Simulation summary

Calculations on Pt₄MgGa₅ (Cm) (+2% uniaxial strain along [001]) with HSEsol yield a theoretical band gap of 0.00 eV.
Calculations on ZrSn₂S₆ (P3̄m1) (on the lattice of ZrSn2Se6) with r2SCAN+rVV10 yield a theoretical band gap of 1.45 eV.
Calculations on ZrNi₂Si₂ (I4/mmm) (+6.75% shear strain between [100] and [001]) with hybrid DFT (HSE06) yield a theoretical band gap of 0.00 eV.
Calculations on CaIrGaSn (Cmc2₁) (at 2 GPa) with r2SCAN+SOC yield a theoretical band gap of 0.00 eV.
Calculations on HgCd₄S₅ (I4̄) with hybrid DFT (HSE06) yield a theoretical band gap of 1.75 eV.
Calculations on carbon bisulfide (Cmce) (at 2 GPa) with GW (G₀W₀@r2SCAN) yield a theoretical band gap of 4.92 eV.
Calculations on MgHf2Pt4Zn (R-3m) (+2.4% uniaxial strain along [0001], other dimensions held) with hybrid DFT (HSE06) yield a theoretical band gap of 0.00 eV.
With hybrid DFT (HSE06), we obtain for InSbSe₂ (C2/c) a theoretical band gap of 0.00 eV.
With TASK, we obtain for FeNiSe₄ (P2₁/c) a theoretical band gap of 0.00 eV.
Calculations on LaAgIn₄Ga₂ (P4/mmm) with SCAN+rVV10 yield a theoretical band gap of 0.00 eV.
Calculations on RbKNaSb (P6₃mc) with vdW-DF2 yield a theoretical band gap of 0.29 eV.
Calculations on CoPtNi₂Ge₂ (P4mm) with DFT (PBEsol) yield a theoretical band gap of 0.00 eV.